Computed values

H interstitial in low-density amorphous InGaZnO$_4$ (4.75 g/cm³), averaged across samples, E$_F$ at the CBM, relative to half the H$_2$ energy; HISS (remark: a learned potential made the glass; not checked against measurements); minimum formation energy among the sites for charge +1 -0.74 eV; lowest formation energy over sites at charge -1, considering only hydride configurations at -1 -0.18 eV